{"formula": "CsNaPo", "sg": "P4/nmm", "xc": "HSEsol", "calculated band gap [eV]": 1.95}
{"formula": "IrRhTa(10-10)", "sg": "P6_3/mmc", "case": "film thickness 3.8 Å", "xc": "HSE", "calculated band gap [eV]": 0.00}
{"formula": "Li3NbO4(100)", "sg": "I4/mmm", "case": "film thickness 4.1 Å", "xc": "HISS+SOC", "calculated band gap [eV]": 5.95}
{"formula": "Mg3TaPd4", "sg": "P4/mmm", "case": "(110) surface, 10.3 Å film", "xc": "HSE12s", "calculated band gap [eV]": 0.00}